We ran r2SCAN meta-GGA on Ga1 Hf1 Te1 (space group P4/nmm) and found that its bare intraband plasma frequency ħω_p is 4.66 eV, its minimum unscreened plasma energy over polarizations is 2.75 eV, its lowest plasmon energy is 17.54 eV, its solar absorptivity of the opaque material is 50 %, its visible transmittance T_vis at a film thickness of 10 nm is 40 % and its width of the energy range where the principal components of Re ε differ in sign is 0.00 eV.

We ran r2SCAN+U+rVV10 on Cl6 Pu1 Ti1 (space group C2/m) and found that its effective mass m_n* for electrons 12° away from [10−1] is 1.9 m_0, its effective mass m_n* for electrons 13° away from [101] is 11 m_0 and its electron m* (∥ b) is 18 m_0.

When Dy4 N2 Te3 (space group P21/c) is calculated with r2SCAN+rVV10, the mean Bader charge on dysprosium atoms is 1.86 e, the mean Bader charge on nitrogen atoms is -1.79 e and the mean Bader charge on tellurium atoms is -1.29 e.

Experimentally, H1 Na2 O4 P1 (P21/m) has a refractive index of 1.483 (at 589 nm, least principal value). When H1 Na2 O4 P1 (space group P21) is calculated with r2SCAN shifted to the HSE06 gap, the static refractive index n(0) is 1.51, the ε_∞ is 2.29, the index of refraction at 589 nm is 1.52, the birefringence in the long-wavelength limit is 0.051, the birefringence at 589 nm is 0.052 and the Abbe no. is 80.

When Al1 La1 Zn1 (space group Imm2) is calculated with r2SCAN meta-GGA, the shear modulus is 42.2 GPa, the Young's modulus is 101 GPa, the Poisson's ratio (μ) is 0.20, the theoretical density is 5.57 g cm⁻³, the hydrostatic bulk modulus is 55.6 GPa and the universal anisotropic index is 0.47.

We ran r2SCAN+U on Ag1 Ni1 O12 P4 (space group C2/c) and found that its separation of the two highest valence bands in the VBM spin channel is 0.00 eV.

When C12H10CoN8 (space group P-1) is calculated with r2SCAN+rVV10, the enthalpy of formation is 0.13 eV atom⁻¹.

When Ba4Sb4Se11 (space group Pnnm) is calculated with r2SCAN+rVV10, the E_hull is 0.0 meV/atom, the cohesive energy is 3.85 eV atom⁻¹, the theoretical density is 5.50 g cm⁻³ and the formation energy per atom including spin-orbit coupling is -1.220 eV atom⁻¹.